Simulation summary

We ran MACE-MPA-0 (machine-learned potential) on ZnPbSeTe (P3m1) (remark: doubtful: the cell is unstable against strain in DFT) and found that its shear modulus (Hill average) is 4.97 GPa, its Young's modulus (Hill average) is 13.92 GPa, its elastic constant C11 is 51.52 GPa, its elastic constant C12 is 20.66 GPa, its elastic constant C13 is 11.46 GPa and its elastic constant C33 is 30.35 GPa.